DFT results

(11-20)-oriented Zr2Hf2N3 surface [R3m, #160], 6.4 Å film by PBE => mean distance to the nearest neighbour 2.123 Å, distance between the film's outermost nuclei 4.946 Å, shortest distance between two atoms 2.032 Å
ZrTaSi2 [R-3m], neutral H interstitial, 28-atom cell, from the pure elements by PBE => formation energy 0.52 eV
GeBi2Te4, neutral vacant Ge site in a sheet, under +1% of biaxial strain in its plane, 28-atom cell by PBE (remark: doubtful) => net spin moment of the cell 0.000 μB
Ga7InAs7Se [P1, #1], close pair by LDA => computed gap between filled and empty levels 0.000 eV
bismuth disulfide (BiS2) [C2/m, #12] by PBE => formation energy -0.28 eV/atom
TiNiGeV [Pmn2_1, #31] by PET-OMat-S (machine-learned potential) => formation energy -0.32 eV/atom
ordered IrIn1.25Ga0.75 [P-43m, #215], Sn-for-Ga substitution, 1 in 6 by r²SCAN => substitution energy 0.05 eV
(111)-oriented L12 ZnPt3 surface [Pm-3m, #221], 6.7 Å film by r²SCAN => work function 5.25 eV
ordered Ta0.75Nb0.25C [Cmmm, #65], Sn-for-Ta substitution (site 2 of 2), 1 in 12 by r²SCAN => density of states within about 0.4 eV of the Fermi level 0.312 states/eV per atom
high-temperature clinoenstatite (magnesium metasilicate) [C2/c, #15], (001) surface, 7.4 Å film by PBEsol => computed band gap 3.06 eV [measured: bulk MgSiO3 (enstatite, Pbca): band gap = 8.8 eV (300 K, normal-incidence specular reflectance)]
ZnCa2N2 [I4/mmm, #139], neutral vacant N site, 25-atom cell by PBEsol => mean outward shift of the defect site's first shell of neighbours -0.021 Å, largest shift of a host atom 0.164 Å
WMoS3Te, Ta substituting for W in a sheet, 25% Ta by PBEsol (remark: doubtful: the moment doesn't fit the electron count, so bands are partly filled on this k-mesh) => computed widest gap near the Fermi level 1.476 eV, computed gap between filled and empty levels 0.000 eV
ScAl5N6 [Cm], C substituting for N (site 5 of 6), 1 in 18 by SevenNet-0 (machine-learned potential) => substitution energy 3.42 eV
(11-20)-oriented CoPtO2 surface [R-3m, #166], 5.7 Å film by PBE => surface energy 1.54 J/m2
MnCdCl4 [C2/m, #12], freestanding sheet, 2 layers by rev-vdW-DF2 => ionization potential 6.54 eV
InAl3O6 [Cm] by MACE-MPA-0 (machine-learned potential) => volume 10.9 Å³/atom